First-principles data

At the r2SCAN and HSE06 level, MgGeIrO<sub>6</sub> [P-31c, no. 163] shows a highest polar LO phonon frequency of 720 1/cm.

At the r2SCAN and HSE06 level, AgAlCr4Se8 [F-43m] shows a highest polar LO phonon frequency of 336 1/cm.

At the r2SCAN and r2SCAN+rVV10 level, MgIn<sub>2</sub>Te<sub>2</sub>Se<sub>2</sub> [C2, no. 5] shows a highest polar LO phonon frequency of 287 1/cm.

At the r2SCAN+U and HSE06 level, 1:2 ordered perovskite Ba<sub>3</sub>CoTa<sub>2</sub>O<sub>9</sub> shows a highest polar LO phonon frequency of 813 1/cm.

At the r2SCAN and r2SCAN+rVV10 level, CsLuS<sub>2</sub> [P6<sub>3</sub>/mmc, no. 194] shows a highest polar LO phonon frequency of 297 1/cm.

At the r²SCAN level, Ca<sub>2</sub>BN<sub>2</sub>Cl [Pnma, no. 62] shows a highest polar LO phonon frequency of 1791 1/cm.

At the r2SCAN and r2SCAN+rVV10 level, olivine-type Mg<sub>2</sub>SnSe<sub>4</sub> shows a highest polar LO phonon frequency of 321 1/cm.

According to r2SCAN and r2SCAN+rVV10, Sn3O4 [P21/c] has a highest polar LO phonon frequency of 684 1/cm.

According to r²SCAN, BaZnF<sub>4</sub> [Cmc2<sub>1</sub>, no. 36] has a highest polar LO phonon frequency of 499 1/cm.

At the r2SCAN+U and HSE06 level, La<sub>2</sub>MnTiO<sub>6</sub> [P2<sub>1</sub>/c, no. 14] shows a highest polar LO phonon frequency of 666 1/cm.

At the r2SCAN and HSE06 level, Ba<sub>2</sub>Gd<sub>2</sub>Si<sub>4</sub>O<sub>13</sub> [C2/c, no. 15] shows a highest polar LO phonon frequency of 1093 1/cm.

At the r2SCAN+U and HSE06 level, FeTaO<sub>4</sub> [C2/m, no. 12] shows a highest polar LO phonon frequency of 1013 1/cm.

According to r²SCAN, NaLi2Sb [Fm-3m] has a highest polar LO phonon frequency of 310 1/cm.

According to r²SCAN, TaO2F [Cc] has a highest polar LO phonon frequency of 1070 1/cm.

According to r²SCAN, PrEr<sub>3</sub>S<sub>6</sub> [P2<sub>1</sub>/m, no. 11] has a highest polar LO phonon frequency of 352 1/cm.

According to r²SCAN, Zn<sub>4</sub>BeS<sub>5</sub> [I-4m2, no. 119] has a highest polar LO phonon frequency of 581 1/cm.

According to r2SCAN+U and HSE06, Ca3MgFe2(CO3)6 [P-1] has a highest polar LO phonon frequency of 1586 1/cm.

At the r²SCAN level, K<sub>3</sub>O(NO<sub>2</sub>) [I4cm, no. 108] shows a highest polar LO phonon frequency of 1255 1/cm.

At the r2SCAN+U and HSE06 level, Li<sub>2</sub>MnBr<sub>4</sub> [Cmmm, no. 65] shows a highest polar LO phonon frequency of 315 1/cm.

According to r2SCAN+U and HSE06, BaMnTeO<sub>6</sub> [P312, no. 149] has a highest polar LO phonon frequency of 716 1/cm.

At the r²SCAN level, α-Sr<sub>3</sub>(PO<sub>4</sub>)<sub>2</sub> [R-3m, no. 166] shows a highest polar LO phonon frequency of 1154 1/cm.

According to r²SCAN, LiBeBO<sub>3</sub> [P-1, no. 2] has a highest polar LO phonon frequency of 1509 1/cm.

At the r²SCAN level, AlSnO(BO3) [Pnma] shows a highest polar LO phonon frequency of 1355 1/cm.

At the PBEsol+U level, pyrochlore Ho<sub>2</sub>Ru<sub>2</sub>O<sub>7</sub> shows a highest polar LO phonon frequency of 694 1/cm.

According to r2SCAN+U and HSE06, BaDy<sub>2</sub>NiO<sub>5</sub> [Immm, no. 71] has a highest polar LO phonon frequency of 807 1/cm.

At the r2SCAN+U and HSE06 level, Zn<sub>2</sub>V<sub>3</sub>O<sub>8</sub> [C2/m, no. 12] shows a highest polar LO phonon frequency of 825 1/cm.

At the r2SCAN and r2SCAN+rVV10 level, Ge(BF<sub>4</sub>)<sub>2</sub> [C2, no. 5] shows a highest polar LO phonon frequency of 1306 1/cm.

According to r²SCAN, Bi<sub>3</sub>ScMo<sub>2</sub>O<sub>12</sub> [C2/c, no. 15] has a highest polar LO phonon frequency of 919 1/cm.

According to r²SCAN, Ta<sub>2</sub>O<sub>5</sub> [Pmmn, no. 59] has a highest polar LO phonon frequency of 1007 1/cm.

According to r²SCAN, BaSrBiSbO6 [P-1] has a highest polar LO phonon frequency of 659 1/cm.

At the r²SCAN level, ErAgW2O8 [C2/m] shows a highest polar LO phonon frequency of 962 1/cm.

According to r2SCAN+U and HSE06, hexagonal YMnO<sub>3</sub> [P6<sub>3</sub>cm, no. 185] has a highest polar LO phonon frequency of 774 1/cm.